Q: What does DFT-PBE give for rhombohedral Al2S3(0001) surface in R-3c, No. 167 (film thickness 10.9 Å) (remark: doubtful: it includes the strain energy of another functional's geometry)?
A: The γ_surf is 0.15 J/m².

Task: estimate the PBE+D4 result for a neutral Br vacancy (site 2 of 3) in CsAlBr4 in Pnma (24-atom cell, from the pure elements) (remark: doubtful: it includes the strain energy of another functional's geometry).
Answer: E_form 3.53 eV

Task: estimate the HSE06@PBE result for rhombohedral ordered Ga0.5Al0.5Sb(11-20) surface in R3m, No. 160 (film thickness 8.8 Å).
Answer: E_vac − E_CBM 3.72 eV

Q: What does DFT-r2SCAN give for hexagonal Pd12ZrGe2Si3 in P-6, No. 174 (remark: doubtful: the cell and its end members may not have kept one structure)?
A: The mixing energy relative to Pd4GeSi and Pd4ZrSi in the P-6 structure is 0.004 meV/atom.

Task: estimate the DFT (LDA) result for the (10-10) surface of VMoN2 in P-3m1 (7.3 Å film) (remark: doubtful: it includes the strain energy of another functional's geometry).
Answer: γ_surf 2.57 J/m²

Task: estimate the DFT-PBEsol result for F incorporated on the O sublattice (site 3 of 5) in orthorhombic Nb3HfO8 in Immm, No. 71 (1 out of 16).
Answer: density of states within about 0.4 eV of the Fermi energy 0.309 states/eV per atom

Task: estimate the DFT-PBE result for Ge incorporated on the As sublattice in rhombohedral ordered In0.5Al0.5As0.5Sb0.5 in R3m, No. 160 (1 out of 7).
Answer: density of states within about 0.4 eV of the Fermi energy 0.131 states/eV per atom

Q: What does DFT (LDA) give for a neutral O vacancy (4-fold site) in monoclinic LiGaSiO4 in C2/m, No. 12 (28-atom cell, chemical potentials of the pure elements) (remark: doubtful: it includes the strain energy of another functional's geometry)?
A: The E_form is 5.81 eV.